DFT-r2SCAN gives the platinum silver boride Pt3AgB in P-6m2, hexagonal a reflectivity (450 nm) of 48 %, a reflectivity (550 nm) of 59 %, a reflectivity (633 nm) of 64 % and a reflectivity (650 nm) of 65 %. DFT-r2SCAN predicts that the Zr-Au-Ga compound Zr2Au2Ga3 in Cmcm, orthorhombic has a reflectivity (450 nm) of 57 %, a reflectivity (550 nm) of 58 %, a reflectivity (633 nm) of 58 % and a reflectivity (650 nm) of 57 %. DFT-r2SCAN gives the lanthanum rhodium aluminum germanide LaRhAl4Ge2 in P4/mmm, tetragonal a reflectivity (450 nm) of 52 %, a reflectivity (550 nm) of 53 %, a reflectivity (633 nm) of 56 % and a reflectivity (650 nm) of 57 %. DFT-r2SCAN gives the Ti-Mo-Co compound Ti3MoCo2 in P4/mmm, tetragonal a reflectivity (450 nm) of 56 %, a reflectivity (550 nm) of 54 %, a reflectivity (633 nm) of 56 % and a reflectivity (650 nm) of 56 %. DFT-r2SCAN predicts that the tungsten iridium boride W2Ir3B5 in Imm2, orthorhombic has a reflectivity (450 nm) of 50 %, a reflectivity (550 nm) of 53 %, a reflectivity (633 nm) of 53 % and a reflectivity (650 nm) of 54 %. r²SCAN+rVV10 gives the calcium scandium hafnium antimonide Ca2ScHfSb4 in P2/m, monoclinic a reflectivity (450 nm) of 29 %, a reflectivity (550 nm) of 35 %, a reflectivity (633 nm) of 44 % and a reflectivity (650 nm) of 44 %. DFT-r2SCAN gives the Nb-Ni-Au compound NbNi3Au2 in Cmmm, orthorhombic a reflectivity (450 nm) of 65 %, a reflectivity (550 nm) of 62 %, a reflectivity (633 nm) of 61 % and a reflectivity (650 nm) of 61 %. DFT-r2SCAN gives the zirconium nitride Zr3N in R-3c, rhombohedral a reflectivity (450 nm) of 48 %, a reflectivity (550 nm) of 53 %, a reflectivity (633 nm) of 55 % and a reflectivity (650 nm) of 54 %. DFT-r2SCAN predicts that the Nb-Fe-Ni-Rh compound NbFeNiRh in Pmmm, orthorhombic has a reflectivity (450 nm) of 66 %, a reflectivity (550 nm) of 64 %, a reflectivity (633 nm) of 66 % and a reflectivity (650 nm) of 65 %. DFT-r2SCAN gives the La-Ag-Zn compound La3Ag2Zn3 in Cmcm, orthorhombic a reflectivity (450 nm) of 56 %, a reflectivity (550 nm) of 62 %, a reflectivity (633 nm) of 66 % and a reflectivity (650 nm) of 66 %. DFT-r2SCAN predicts that the Sr-Ag-Au-In compound Sr2Ag3AuIn4 in P-4m2, tetragonal has a reflectivity (450 nm) of 61 %, a reflectivity (550 nm) of 74 %, a reflectivity (633 nm) of 75 % and a reflectivity (650 nm) of 75 %. DFT-r2SCAN predicts that the strontium palladium aluminum germanide Sr2Pd4AlGe3 in P-4m2, tetragonal has a reflectivity (450 nm) of 52 %, a reflectivity (550 nm) of 67 %, a reflectivity (633 nm) of 70 % and a reflectivity (650 nm) of 69 %. DFT-r2SCAN gives the Zr-W-Ga compound Zr6WGa2 in P-62m, hexagonal a reflectivity (450 nm) of 50 %, a reflectivity (550 nm) of 54 %, a reflectivity (633 nm) of 54 % and a reflectivity (650 nm) of 54 %. DFT-r2SCAN predicts that Sc6AsSe2S3 in C2/m, monoclinic has a reflectivity (450 nm) of 19 %, a reflectivity (550 nm) of 22 %, a reflectivity (633 nm) of 45 % and a reflectivity (650 nm) of 49 %. DFT-r2SCAN predicts that In3AsS2 in Immm, orthorhombic has a reflectivity (450 nm) of 36 %, a reflectivity (550 nm) of 24 %, a reflectivity (633 nm) of 28 % and a reflectivity (650 nm) of 35 %. DFT-r2SCAN predicts that InSn2S3 in Immm has a reflectivity (450 nm) of 47 %, a reflectivity (550 nm) of 48 %, a reflectivity (633 nm) of 46 % and a reflectivity (650 nm) of 46 %. DFT-r2SCAN gives the strontium carbide SrC8 in P6/mmm, hexagonal a reflectivity (450 nm) of 50 %, a reflectivity (550 nm) of 55 %, a reflectivity (633 nm) of 61 % and a reflectivity (650 nm) of 63 %. DFT-r2SCAN gives the Sc-Zr-Zn compound Sc2Zr3Zn3 in Immm, orthorhombic a reflectivity (450 nm) of 54 %, a reflectivity (550 nm) of 56 %, a reflectivity (633 nm) of 55 % and a reflectivity (650 nm) of 54 %. DFT-r2SCAN predicts that the La-Rh-Ga compound La2Rh2Ga in C2/c, monoclinic has a reflectivity (450 nm) of 51 %, a reflectivity (550 nm) of 50 %, a reflectivity (633 nm) of 53 % and a reflectivity (650 nm) of 54 %. DFT-r2SCAN gives the Nb-Mo compound NbMo5 in C2/m, monoclinic a reflectivity (450 nm) of 61 %, a reflectivity (550 nm) of 59 %, a reflectivity (633 nm) of 61 % and a reflectivity (650 nm) of 61 %. r²SCAN+rVV10 gives La6Ir2AsSe3 in C2/m, monoclinic a reflectivity (450 nm) of 38 %, a reflectivity (550 nm) of 35 %, a reflectivity (633 nm) of 28 % and a reflectivity (650 nm) of 27 %. DFT-r2SCAN gives ordered Ta0.4Nb0.6 in C2/m, monoclinic a reflectivity (450 nm) of 51 %, a reflectivity (550 nm) of 47 %, a reflectivity (633 nm) of 51 % and a reflectivity (650 nm) of 53 %. DFT-r2SCAN gives Mn3GaN in Pm-3m a reflectivity (450 nm) of 44 %, a reflectivity (550 nm) of 43 %, a reflectivity (633 nm) of 47 % and a reflectivity (650 nm) of 47 %. DFT-r2SCAN predicts that LiPt2CdH in P4/mmm has a reflectivity (450 nm) of 49 %, a reflectivity (550 nm) of 49 %, a reflectivity (633 nm) of 48 % and a reflectivity (650 nm) of 47 %.